According to MS-B86bl, Ba2Fe2Rh2SbAs3 (space group C2) has a formation energy of -0.6 eV/atom.